Computed values

LDA run on charge-compensated Gd-doped tetragonal HfO2 (P42/nmc) with Gd on 12.5% of cation sites and vacancies on 3.12% of O sites, epitaxially strained to the (111) plane of the polar phase at -2% biaxial strain, in its own lowest-energy orientation, single Hf28Gd4O62 SQS (remark: the same calculation in r2SCAN+rVV10 missed its lab check; the tetragonal cell is distorted, and is tetragonal only on average) finished: average clamped static dielectric constant = 30.4, clamped out-of-plane static dielectric constant, with the fourfold axis tilted about 55° from the normal = 33.2, ε_min^S (static, smallest principal value) = 24.9, intermediate principal static dielectric constant at constant strain = 30.7, ε_max^S (static, largest principal value) = 35.6
GGA-PBEsol run on monoclinic Hf0.5Zr0.5O2, space group P21/c, doped with scandium (6.25% of cation sites) and containing 1.56% compensating oxygen vacancies, epitaxially strained to the (111) plane of the polar phase at -1% biaxial strain, in its own lowest-energy orientation, single Hf15Zr15Sc2O63 SQS (remark: not checked against measurements; the monoclinic phase is strongly distorted) finished: average clamped static dielectric constant = 23.0, εr,⊥ (static, clamped), long axis ~55° and twofold axis ~55° to the film's normal, normal within its acute angle = 22.3, tr(ε∞)/3 = 5.09, ε_min^S (static, smallest principal value) = 17.0, intermediate principal static dielectric constant at constant strain = 22.6, ε_max^S (static, largest principal value) = 29.6
r2SCAN+rVV10 with PBEsol's Born charges and ε∞ run on periodic stack of TiO2 and ZrO2 (110) layers sharing one rutile lattice, P-1, 2:1 cation planes per period, zero-stress geometry, ideal rutile frame with a ≤ b, monodomain, fixed strain, 0 K (remark: this method missed its lab check; the rutile cell can't hold a distortion that may lower it; undoped rutile TiO2 comes out much too soft) finished: mean zero-frequency dielectric permittivity ε(0) = 71.3, out-of-plane static relative permittivity = 74.0, total (electronic + ionic) dielectric constant along a = 49.5, static dielectric tensor component εbb = 54.3, static permittivity parallel to the c axis = 110
GGA-PBEsol run on monoclinic (P21/c) Hf0.5Zr0.5O2 with Sr on 3.12% of the cation sites and compensating vacancies on 1.56% of the O sites, clamped to the polar phase's (111) plane at 0% biaxial strain, in its own lowest orientation, one quasi-random Zr16Hf15SrO63 cell (remark: not checked against measurements; the monoclinic phase is strongly distorted) finished: average clamped static dielectric constant = 27.7, εr,⊥ (static, clamped), long axis ~55° and twofold axis ~55° to the film's normal, normal within its acute angle = 23.5, tr(ε∞)/3 = 5.06, ε_min^S (static, smallest principal value) = 17.6, intermediate principal static dielectric constant at constant strain = 24.8, ε_max^S (static, largest principal value) = 40.6
GGA-PBEsol run on BaTiO3 perovskite, (001) film clamped to the lattice of SrVO3, space group P4mm, pseudocubic axes a ≤ b, single domain at 0 K and fixed strain (remark: the same calculation in r2SCAN+rVV10 missed its lab check; the cell is polar, so this may be a frozen ferroelectric's response) finished: mean zero-frequency dielectric permittivity ε(0) = 38.4, static dielectric constant perpendicular to the film = 17.9, total (electronic + ionic) dielectric constant along a = 48.7, static dielectric tensor component εbb = 48.7, static permittivity parallel to the c axis = 17.9
LDA run on tetragonal (P42/nmc) HfO2 with Al on 6.25% of the cation sites and compensating vacancies on 1.56% of the O sites, clamped to the polar phase's (111) plane at -2% biaxial strain, in its own lowest orientation, one quasi-random Hf30Al2O63 cell (remark: the same calculation in r2SCAN+rVV10 missed its lab check; the tetragonal cell is distorted, and is tetragonal only on average) finished: average clamped static dielectric constant = 25.4, clamped out-of-plane static dielectric constant, with the fourfold axis tilted about 55° from the normal = 27.3, ε_min^S (static, smallest principal value) = 19.2, intermediate principal static dielectric constant at constant strain = 25.7, ε_max^S (static, largest principal value) = 31.3
GGA-PBEsol run on a (110) superlattice of rock-salt SrO and BaO, 2 and 2 cation planes in turn, stress-free, space group Pmmn, pseudocubic axes a ≤ b, single domain at 0 K and fixed strain (remark: not checked against measurements) finished: mean zero-frequency dielectric permittivity ε(0) = 43.3, out-of-plane static relative permittivity = 35.3, total (electronic + ionic) dielectric constant along a = 44.0, static dielectric tensor component εbb = 44.0, static permittivity parallel to the c axis = 41.8
r²SCAN run on charge-compensated La-doped tetragonal HfO2 (P42/nmc) with La on 6.25% of cation sites and vacancies on 1.56% of O sites, epitaxially strained to the (111) plane of the polar phase at -1% biaxial strain, in its own lowest-energy orientation, single Hf30La2O63 SQS (remark: the same calculation in r2SCAN+rVV10 missed its lab check; the tetragonal cell is distorted, and is tetragonal only on average) finished: average clamped static dielectric constant = 31.1, clamped out-of-plane static dielectric constant, with the fourfold axis tilted about 55° from the normal = 34.1, ε_min^S (static, smallest principal value) = 24.0, intermediate principal static dielectric constant at constant strain = 31.1, ε_max^S (static, largest principal value) = 38.3
r2SCAN+rVV10 run on tetragonal (P42/nmc) Hf0.5Zr0.5O2 with La on 12.5% of the cation sites and compensating vacancies on 3.12% of the O sites, clamped to the polar phase's (001) plane at +2% biaxial strain, in its own lowest orientation, one quasi-random Hf14Zr14La4O62 cell (remark: this method missed its lab check; the tetragonal cell is distorted, and is tetragonal only on average) finished: average clamped static dielectric constant = 34.5, static εzz at fixed strain, z along the film normal and the fourfold axis normal to z = 36.7, ε_min^S (static, smallest principal value) = 30.1, intermediate principal static dielectric constant at constant strain = 34.1, ε_max^S (static, largest principal value) = 39.4
GGA-PBEsol run on Ce-doped t-HfO2 (P42/nmc, 18.8% Ce on cation sites), fully relaxed, single Hf26Ce6O64 SQS (remark: the same calculation in r2SCAN+rVV10 missed its lab check; the tetragonal cell is distorted, and is tetragonal only on average) finished: average clamped static dielectric constant = 30.6, ε_min^S (static, smallest principal value) = 27.4, intermediate principal static dielectric constant at constant strain = 31.0, ε_max^S (static, largest principal value) = 33.5
GGA-PBEsol run on Ce-doped t-HfO2 (P42/nmc, 9.38% Ce on cation sites), fully relaxed, single Hf29Ce3O64 SQS (remark: the same calculation in r2SCAN+rVV10 missed its lab check; functionals disagree widely) finished: average clamped static dielectric constant = 64.7, ε_min^S (static, smallest principal value) = 21.2, intermediate principal static dielectric constant at constant strain = 77.9, ε_max^S (static, largest principal value) = 94.9
HSE run on 6.25 cat.% Y + 6.25 cat.% Gd co-doped tetragonal Hf0.5Zr0.5O2 (P42/nmc) with compensating O vacancies on 3.12% of O sites, fully relaxed, single Hf14Zr14Y2Gd2O62 SQS (remark: the same calculation in r2SCAN+rVV10 missed its lab check; the tetragonal cell is distorted, and is tetragonal only on average; nearer to cubic than to tetragonal) finished: average clamped static dielectric constant = 29.5, ε_min^S (static, smallest principal value) = 25.7, intermediate principal static dielectric constant at constant strain = 29.7, ε_max^S (static, largest principal value) = 33.0
r²SCAN run on polar orthorhombic (Pca21) Hf0.5Zr0.5O2 with Al on 6.25% of the cation sites, compensating vacancies on 1.56% of the O sites and uncompensated vacancies on 1.56% of the O sites, stress-free, one quasi-random Hf15Zr15Al2O62 cell (remark: not checked against measurements) finished: average clamped static dielectric constant = 24.8, tr(ε∞)/3 = 4.96, clamped static relative permittivity along a (long axis) = 20.8, static relative permittivity εr along the b axis at constant strain = 26.2, static k value along the polar c axis at fixed strain = 27.5
r2SCAN+rVV10 run on tetragonal (P42/nmc) ZrO2 with Ba on 9.38% of the cation sites and compensating vacancies on 4.69% of the O sites, stress-free, one quasi-random Zr29Ba3O61 cell (remark: this method missed its lab check; the tetragonal cell is distorted, and is tetragonal only on average) finished: average clamped static dielectric constant = 30.1, ε_min^S (static, smallest principal value) = 25.8, intermediate principal static dielectric constant at constant strain = 30.1, ε_max^S (static, largest principal value) = 34.4
LDA run on P21/c monoclinic phase of Hf0.5Zr0.5O2 with Ti dopants occupying 6.25% of cation sites, epitaxially strained to the (001) plane of the polar phase at +1% biaxial strain, in its own lowest-energy orientation, single Hf15Zr15Ti2O64 SQS (remark: not checked against measurements) finished: average clamped static dielectric constant = 20.2, static permittivity normal to the film at fixed strain, with its long axis along the film's normal and its twofold axis in the film's plane = 16.3, tr(ε∞)/3 = 5.30, ε_min^S (static, smallest principal value) = 15.9, intermediate principal static dielectric constant at constant strain = 21.8, ε_max^S (static, largest principal value) = 23.0
LDA run on a (111) superlattice of perovskite SrTiO3 and SrHfO3, 1 and 1 cation planes in turn, stress-free, space group P21/c, pseudocubic axes a ≤ b ≤ c, single domain at 0 K and fixed strain (remark: the same calculation in r2SCAN+rVV10 missed its lab check; omits the quantum motion that keeps real SrTiO3 non-polar) finished: mean zero-frequency dielectric permittivity ε(0) = 52.2, out-of-plane static relative permittivity = 47.8, total (electronic + ionic) dielectric constant along a = 51.9, static dielectric tensor component εbb = 52.3, static permittivity parallel to the c axis = 52.3
GGA-PBEsol run on anatase polymorph of TiO2 with 1 Sc and 1 V incorporated substitutionally at Ti sites for every 16 formula units, lowest-energy arrangement identified, zero stress, space group P1, ideal anatase setting with a ≤ b, monodomain, clamped (constant-strain) response at 0 K (remark: the same calculation in r2SCAN+rVV10 missed its lab check; the cell is polar, so this may be a frozen ferroelectric's response) finished: mean zero-frequency dielectric permittivity ε(0) = 52.2, total (electronic + ionic) dielectric constant along a = 68.4, static dielectric tensor component εbb = 57.4, static permittivity parallel to the c axis = 30.8
r2SCAN+rVV10 with PBEsol's Born charges and ε∞ run on anatase TiO2 with 1 Ga for Ti and 1 Ta for Ti in 8 formula units, lowest arrangement found, stress-free, space group P-42m, the ideal anatase cell's axes a ≤ b, single domain at 0 K and fixed strain (remark: this method missed its lab check) finished: mean zero-frequency dielectric permittivity ε(0) = 39.1, total (electronic + ionic) dielectric constant along a = 46.9, static dielectric tensor component εbb = 46.9, static permittivity parallel to the c axis = 23.3
GGA-PBEsol run on anatase TiO2 with 4 Ga for Ti and 4 Ta for Ti in 8 formula units, lowest arrangement found, stress-free, space group P2/c, the ideal anatase cell's axes a ≤ b, single domain at 0 K and fixed strain (remark: the same calculation in r2SCAN+rVV10 missed its lab check) finished: mean zero-frequency dielectric permittivity ε(0) = 14.9, total (electronic + ionic) dielectric constant along a = 15.5, static dielectric tensor component εbb = 15.5, static permittivity parallel to the c axis = 13.7
LDA run on SrTiO3 perovskite, (111) film at +0.5% biaxial strain, space group Cc, pseudocubic axes a ≤ b ≤ c, single domain at 0 K and fixed strain (remark: the same calculation in r2SCAN+rVV10 missed its lab check; a very soft mode makes the permittivity uncertain normal to the film; functionals disagree over twofold along one direction; functionals disagree on how polar it is; the cell is polar, so this may be a frozen ferroelectric's response; omits the quantum motion that keeps real SrTiO3 non-polar) finished: mean zero-frequency dielectric permittivity ε(0) = 980, static dielectric constant perpendicular to the film = 1220, total (electronic + ionic) dielectric constant along a = 1140, static dielectric tensor component εbb = 900, static permittivity parallel to the c axis = 900
r²SCAN run on monoclinic Hf0.5Zr0.5O2, space group P21/c, doped with barium (3.12% of cation sites) and containing 1.56% compensating oxygen vacancies, epitaxially strained to the (111) plane of the polar phase at -1% biaxial strain, in its own lowest-energy orientation, single Zr16Hf15BaO63 SQS (remark: not checked against measurements; the monoclinic phase is strongly distorted) finished: average clamped static dielectric constant = 24.8, εr,⊥ (static, clamped), long axis ~55° and twofold axis ~55° to the film's normal, normal within its acute angle = 22.8, tr(ε∞)/3 = 4.67, ε_min^S (static, smallest principal value) = 17.6, intermediate principal static dielectric constant at constant strain = 23.8, ε_max^S (static, largest principal value) = 33.0
LDA run on a (100) superlattice of rutile TiO2 and GeO2, 3 and 3 cation planes in turn, stress-free, space group P2/m, the ideal rutile cell's axes, single domain at 0 K and fixed strain (remark: the same calculation in r2SCAN+rVV10 missed its lab check; undoped rutile TiO2 comes out much too soft) finished: mean zero-frequency dielectric permittivity ε(0) = 59.4, out-of-plane static relative permittivity = 26.7, total (electronic + ionic) dielectric constant along a = 26.7, static dielectric tensor component εbb = 39.9, static permittivity parallel to the c axis = 112
HSE run on Y,Sc-codoped polar orthorhombic (Pca2_1) Hf0.5Zr0.5O2 with Y on 3.12% and Sc on 3.12% of the cation sites and compensating vacancies on 1.56% of the O sites, fully relaxed, single Hf15Zr15YScO63 SQS finished: average clamped static dielectric constant = 22.4, clamped static relative permittivity along a (long axis) = 19.5, static relative permittivity εr along the b axis at constant strain = 23.7, static k value along the polar c axis at fixed strain = 24.1
LDA run on Gd,Si-codoped polar orthorhombic (Pca2_1) ZrO2 with Gd on 6.25% and Si on 3.12% of the cation sites and compensating vacancies on 1.56% of the O sites, fully relaxed, single Zr29Gd2SiO63 SQS finished: average clamped static dielectric constant = 27.5, clamped static relative permittivity along a (long axis) = 21.7, static relative permittivity εr along the b axis at constant strain = 27.8, static k value along the polar c axis at fixed strain = 32.9
r2SCAN+rVV10 run on ZrO2:Gd (Pca2₁, 6.25% cation-site substitution, 1.56% of O sites vacant for charge balance), (111) thin film under 0% biaxial strain, one quasirandom Zr30Gd2O63 supercell (remark: not checked against measurements) finished: average clamped static dielectric constant = 26.7, ε⊥ (static, normal to the film plane, fixed strain) = 25.9, tr(ε∞)/3 = 4.98, clamped static relative permittivity along a (long axis) = 21.3, static relative permittivity εr along the b axis at constant strain = 27.1, static k value along the polar c axis at fixed strain = 31.7
HSE run on polar orthorhombic (Pca21) ZrO2 with Sr on 3.12% of the cation sites and Ta on 6.25% of the cation sites, fully relaxed, single Zr29Ta2SrO64 SQS finished: average clamped static dielectric constant = 25.7, clamped static relative permittivity along a (long axis) = 21.7, static relative permittivity εr along the b axis at constant strain = 28.2, static k value along the polar c axis at fixed strain = 27.1
GGA-PBEsol run on charge-compensated Ga-doped tetragonal ZrO2 (P42/nmc) with Ga on 6.25% of cation sites and vacancies on 1.56% of O sites, fully relaxed, single Zr30Ga2O63 SQS (remark: the same calculation in r2SCAN+rVV10 missed its lab check) finished: average clamped static dielectric constant = 43.9, ε_min^S (static, smallest principal value) = 20.7, intermediate principal static dielectric constant at constant strain = 52.3, ε_max^S (static, largest principal value) = 58.9
r²SCAN run on P42/nmc-phase ZrO2 with 12.5% V cation substitution compensated by vacancies on 3.12% of the cation sites, fully relaxed, single Zr27V4O64 SQS (remark: the same calculation in r2SCAN+rVV10 missed its lab check; the tetragonal cell is distorted, and is tetragonal only on average) finished: average clamped static dielectric constant = 31.2, ε_min^S (static, smallest principal value) = 21.3, intermediate principal static dielectric constant at constant strain = 33.5, ε_max^S (static, largest principal value) = 38.7
LDA run on BaTiO3 perovskite, (110) film clamped to the lattice of SrRuO3, space group Amm2, pseudocubic axes a ≤ b, single domain at 0 K and fixed strain (remark: the same calculation in r2SCAN+rVV10 missed its lab check; the cell is polar, so this may be a frozen ferroelectric's response) finished: mean zero-frequency dielectric permittivity ε(0) = 88.0, static dielectric constant perpendicular to the film = 64.9, total (electronic + ionic) dielectric constant along a = 71.6, static dielectric tensor component εbb = 71.7, static permittivity parallel to the c axis = 121
LDA run on charge-compensated Be-doped tetragonal Hf0.5Zr0.5O2 (P42/nmc) with Be on 3.12% of cation sites and vacancies on 1.56% of O sites, epitaxially strained to the (001) plane of the polar phase at +2% biaxial strain, in its own lowest-energy orientation, single Zr16Hf15BeO63 SQS (remark: the same calculation in r2SCAN+rVV10 missed its lab check; the tetragonal cell is distorted, and is tetragonal only on average; functionals disagree widely) finished: average clamped static dielectric constant = 34.3, static εzz at fixed strain, z along the film normal and the fourfold axis normal to z = 37.5, ε_min^S (static, smallest principal value) = 20.3, intermediate principal static dielectric constant at constant strain = 35.1, ε_max^S (static, largest principal value) = 47.5
LDA run on monoclinic ZrO2, space group P21/c, with Ba on 6.25% and Mo on 6.25% of cation sites, fully relaxed, single Zr28Ba2Mo2O64 SQS finished: average clamped static dielectric constant = 24.9, ε_min^S (static, smallest principal value) = 20.4, intermediate principal static dielectric constant at constant strain = 25.3, ε_max^S (static, largest principal value) = 28.8
LDA run on Sr2TiO4:Ba (Ruddlesden-Popper structure, 4 Ba in place of Sr per 4 f.u.), lowest arrangement found, stress-free, space group P4/nmm, the ideal Ruddlesden-Popper cell's axes a ≤ b, single domain at 0 K and fixed strain (remark: the same calculation in r2SCAN+rVV10 missed its lab check) finished: mean zero-frequency dielectric permittivity ε(0) = 78.4, total (electronic + ionic) dielectric constant along a = 108, static dielectric tensor component εbb = 108, static permittivity parallel to the c axis = 19.1